DFT results

We ran rev-vdW-DF2 on CO on CO-precovered Mo(321) (precoverage 9.0 nm⁻²) (1.11 nm² cell) (remark: the surface itself rearranges; the layer rearranges into a lower form than its reference; the search may have missed a lower arrangement of the layer) and found that its adsorbate net charge from Bader charge analysis is -1.61 e, its adsorbate-induced work function change is 0.11 eV and its ω_max of the adsorbate (harmonic) is 709 cm-1.
We ran rev-vdW-DF2 on CHCHCCHC_ads on iridium (100) and found that its adsorbate net charge from Bader charge analysis is -0.66 e, its adsorption-induced work function change at a coverage of one adsorbate per 1.19 nm² is -0.69 eV and its ω_max of the adsorbate (harmonic) is 3038 cm-1.
We ran rev-vdW-DF2 on F-precovered Rh(111) (11.9 F per nm²) with adsorbed H2 (1.01 nm² cell) and found that its adsorbate net charge from Bader charge analysis is 0.17 e, its adsorbate-induced work function change is -0.12 eV and its ω_max of the adsorbate (harmonic) is 3101 cm-1.
When cyclo[C(O)CH2CH2CCHCH2CH2CH] adsorbed on Pt(111) is calculated with rev-vdW-DF2, the adsorbate net charge from Bader charge analysis is -0.08 e, the adsorption-induced work function change at a coverage of one adsorbate per 1.29 nm² is -1.27 eV and the ω_max of the adsorbate (harmonic) is 3019 cm-1.
We ran rev-vdW-DF2 on adsorbed CH3CHOH on Ru(0001) bearing 1.3 preadsorbed 1,5-cyclooctadiene (cod) molecules per nm² (1.59 nm² cell, cod: 1,5-cyclooctadiene) and found that its adsorbate net charge from Bader charge analysis is -0.29 e, its adsorbate-induced work function change is -0.15 eV and its ω_max of the adsorbate (harmonic) is 3461 cm-1.
We ran r2SCAN+rVV10 on ZrCl4 adsorbate on a clean NiO(100) substrate (coverage 0.73 per nm², intact) (remark: no Hubbard U) and found that its Q_Bader(adsorbate), net is -0.13 e, its ΔE_vac on adsorption is 0.48 eV and its modulus of the adsorbate's Hirshfeld-projected spin magnetic moment is 0.01 Bohr magnetons.
When atomic C adsorbed on Al-terminated γ-TiAl(110) precovered with 17.5 Al per nm² (1.37 nm² cell) is calculated with rev-vdW-DF2, the adsorbate net charge from Bader charge analysis is -2.78 e, the adsorbate-induced work function change is -0.02 eV and the ω_max of the adsorbate (harmonic) is 656 cm-1.
When hexafluorobutadiene adsorbed on chlorinated rutile TiO2(110), with 2.6 terminal Cl and 2.6 bridging Cl per nm² (coverage 0.87 per nm², intact) is calculated with r2SCAN+rVV10, the Q_Bader(adsorbate), net is -0.01 e and the ΔE_vac on adsorption is -0.70 eV.
When WCl5 on aminated monoclinic HfO2(001) bearing 3.8 nm⁻² bridging NH2 and 3.8 nm⁻² bridging OH (coverage 0.95 per nm², intact) is calculated with r2SCAN+rVV10 (remark: partly dissociated, with a bond stretched by over 18%; the surface is metastable, as it has a lower form), the Q_Bader(adsorbate), net is -0.34 e, the ΔE_vac on adsorption is 1.54 eV and the modulus of the adsorbate's Hirshfeld-projected spin magnetic moment is 0.92 Bohr magnetons.
We ran rev-vdW-DF2 on CH3 adsorbed on Si-terminated PtSi(011) (axes b < a < c) precovered with 15.8 Si per nm² (1.58 nm² cell) (remark: the surface itself rearranges; the layer rearranges into a lower form than its reference; the search may have missed a lower arrangement of the layer) and found that its adsorbate net charge from Bader charge analysis is -0.63 e, its adsorbate-induced work function change is -0.09 eV and its ω_max of the adsorbate (harmonic) is 3026 cm-1.
When CF2 adsorbate on α-quartz SiO2(0001) with 9.7 F atoms nm⁻² (coverage 0.70 per nm², intact) is calculated with r2SCAN+rVV10 (remark: at best metastable, as a reacted form is lower in r2SCAN+rVV10), the Q_Bader(adsorbate), net is 0.03 e and the ΔE_vac on adsorption is -0.19 eV.
When Ta(NMe2)5 adsorbed on fluorinated bixbyite Y2O3(111), with 3.1 bridging F per nm² (coverage 0.52 per nm², intact) is calculated with r2SCAN+rVV10, the Q_Bader(adsorbate), net is -0.04 e and the ΔE_vac on adsorption is -0.34 eV.
When cyclo[CH2CH2CHCHCH]/θ-CuAl2(101), Al/Cu termination is calculated with rev-vdW-DF2, the adsorbate net charge from Bader charge analysis is -0.66 e, the adsorption-induced work function change at a coverage of one adsorbate per 1.41 nm² is -0.39 eV and the ω_max of the adsorbate (harmonic) is 3110 cm-1.
When SiCl4/Si-terminated TaSi2(10-12) with an Cl precoverage of 7.9 nm⁻² (1.53 nm² cell) is calculated with rev-vdW-DF2 (remark: the surface itself rearranges; the layer rearranges into a lower form than its reference; may include a further rebuilding of the surface), the adsorbate net charge from Bader charge analysis is 0.01 e, the adsorbate-induced work function change is -0.05 eV and the ω_max of the adsorbate (harmonic) is 593 cm-1.
When C2H4 on Ge(100)(2×1) with a single OH and a single H on each dimer, the OH groups aligned on one side of the row (coverage 0.78 per nm², intact) is calculated with r2SCAN+rVV10 (remark: at best metastable, as a reacted form is lower in r2SCAN+rVV10), the Q_Bader(adsorbate), net is 0.03 e and the ΔE_vac on adsorption is -0.10 eV.
We ran rev-vdW-DF2 on SiCl3 adsorbed on Si-terminated Mo3Si(110) precovered with 11.8 N per nm² (1.35 nm² cell) (remark: the surface itself rearranges; the layer rearranges into a lower form than its reference; may include a further rebuilding of the surface) and found that its adsorbate net charge from Bader charge analysis is -0.21 e, its adsorbate-induced work function change is 0.23 eV and its ω_max of the adsorbate (harmonic) is 554 cm-1.
We ran rev-vdW-DF2 on Si2Cl6 on NiSi(111) with mixed Ni/Si termination and an iPr-amd precoverage of 1.3 per nm² (1.54 nm² cell, iPr-amd: N,N'-diisopropylacetamidinate) and found that its adsorbate net charge from Bader charge analysis is -0.04 e, its adsorbate-induced work function change is 0.18 eV and its ω_max of the adsorbate (harmonic) is 591 cm-1.
When the HfHCl2 adsorbate on the Hf/N-terminated HfN(100) facet is calculated with rev-vdW-DF2, the adsorbate net charge from Bader charge analysis is -0.56 e, the adsorption-induced work function change at a coverage of one adsorbate per 1.03 nm² is 0.42 eV and the ω_max of the adsorbate (harmonic) is 1383 cm-1.
We ran rev-vdW-DF2 on F_ad on the Si-terminated NbSi2(10-12) slab already carrying 5.2 Cl adatoms per nm² (1.53 nm² cell) and found that its adsorbate net charge from Bader charge analysis is -0.86 e, its adsorbate-induced work function change is 0.18 eV and its ω_max of the adsorbate (harmonic) is 603 cm-1.
We ran rev-vdW-DF2 on surface-bound CH2C(C)CH2 on aluminum-terminated Ni2Al3(10-11) and found that its adsorbate net charge from Bader charge analysis is -2.95 e, its adsorption-induced work function change at a coverage of one adsorbate per 1.21 nm² is 0.01 eV and its ω_max of the adsorbate (harmonic) is 3086 cm-1.
When Si3H8 on tetragonal WSi2(112), Si-terminated, precovered with CO (9.6 nm⁻²) (1.24 nm² cell) is calculated with rev-vdW-DF2 (remark: the surface itself rearranges; the layer rearranges into a lower form than its reference; the layer has a lower arrangement that the search missed; the search may have missed a lower arrangement of the layer; may include a further rebuilding of the surface; the layer is metastable), the adsorbate net charge from Bader charge analysis is 0.06 e, the adsorbate-induced work function change is -0.09 eV and the ω_max of the adsorbate (harmonic) is 2165 cm-1.
We ran rev-vdW-DF2 on Ni(PF3)4* on Al/Ni-terminated NiAl(110) precovered with 1.8 CH3CH(CH2)CH3/nm² (1.64 nm² cell) and found that its adsorbate net charge from Bader charge analysis is -0.13 e, its adsorbate-induced work function change is 0.08 eV and its ω_max of the adsorbate (harmonic) is 896 cm-1.
When SiBrI2/HfSi(210) (Si termination, lattice parameters b < c < a) is calculated with rev-vdW-DF2 (remark: some starts fell apart, so it may be short-lived), the adsorbate net charge from Bader charge analysis is -0.74 e, the adsorption-induced work function change at a coverage of one adsorbate per 1.07 nm² is 0.43 eV and the ω_max of the adsorbate (harmonic) is 376 cm-1.
We ran rev-vdW-DF2 on Ir(C2H4)* on Al/Ir-terminated IrAl(110) precovered with 5.9 AlCl/nm² (1.02 nm² cell) and found that its adsorbate net charge from Bader charge analysis is -1.83 e, its adsorbate-induced work function change is -0.79 eV and its ω_max of the adsorbate (harmonic) is 3086 cm-1.
When Sc(N(CH3)2)3 adsorbed on Al/Sc-terminated Al3Sc(111) precovered with 15.3 Al per nm² (2.03 nm² cell) is calculated with rev-vdW-DF2 (remark: the surface itself rearranges; an adsorbed state may be short-lived), the adsorbate net charge from Bader charge analysis is -0.78 e, the adsorbate-induced work function change is -0.89 eV and the ω_max of the adsorbate (harmonic) is 3016 cm-1.
When IrF6 adsorbed on Si-terminated IrSi(011) (axes b < a < c) precovered with 7.6 I per nm² (1.57 nm² cell) is calculated with rev-vdW-DF2 (remark: the layer rearranges into a higher form than its reference, and a lower one may exist), the adsorbate net charge from Bader charge analysis is -2.14 e, the adsorbate-induced work function change is 0.85 eV and the ω_max of the adsorbate (harmonic) is 603 cm-1.
We ran rev-vdW-DF2 on H2 adsorbate on delta-Ni2Si(100) indexed with b < a < c, Ni termination, precovered with SiCl at 5.7 nm⁻² (1.05 nm² cell) and found that its adsorbate net charge from Bader charge analysis is 0.00 e, its adsorbate-induced work function change is -0.07 eV and its ω_max of the adsorbate (harmonic) is 2944 cm-1.
When Ti(CH3)Cl3 adsorbed on Si-terminated C54-TiSi2(111) precovered with 5.9 I per nm² (1.36 nm² cell) is calculated with rev-vdW-DF2 (remark: an adsorbed state may be short-lived; the layer has a lower arrangement that the search missed), the adsorbate net charge from Bader charge analysis is -0.05 e, the adsorbate-induced work function change is 0.20 eV and the ω_max of the adsorbate (harmonic) is 3005 cm-1.
We ran r2SCAN+rVV10 on CH4 adsorbed on hydroxylated tetragonal SrTiO3(001), SrO-ended, with 3.3 OH that bridge two Sr and 3.3 lattice OH per nm² (coverage 0.83 per nm², intact) (remark: the real surface's reconstruction is left out; the surface is metastable, as it has a lower form) and found that its Q_Bader(adsorbate), net is -0.02 e and its ΔE_vac on adsorption is -0.02 eV.
When Al(C2H5)(CH3O)* on Al-terminated D0₂₃ (tI16) ZrAl3(110) is calculated with rev-vdW-DF2, the adsorbate net charge from Bader charge analysis is -0.48 e, the adsorption-induced work function change at a coverage of one adsorbate per 1.47 nm² is -0.29 eV and the ω_max of the adsorbate (harmonic) is 3022 cm-1.
When SiH2Cl2 on CoSi(100) with mixed Co/Si termination and an iPr-amd precoverage of 1.3 per nm² (1.56 nm² cell, iPr-amd: N,N'-diisopropylacetamidinate) is calculated with rev-vdW-DF2 (remark: it may split as it lands), the adsorbate net charge from Bader charge analysis is -0.36 e, the adsorbate-induced work function change is 0.31 eV and the ω_max of the adsorbate (harmonic) is 2125 cm-1.
We ran r2SCAN+rVV10 on atomic N adsorbed on β-Si3N4(10-10) carrying NH2 (4.5 per nm²) and NH (4.5 per nm²) (coverage 0.76 per nm²) (remark: at best metastable, as a reacted form is lower in r2SCAN+rVV10; a bond of the surface opens) and found that its Q_Bader(adsorbate), net is -1.02 e, its ΔE_vac on adsorption is 0.01 eV and its modulus of the adsorbate's Hirshfeld-projected spin magnetic moment is 0.50 Bohr magnetons.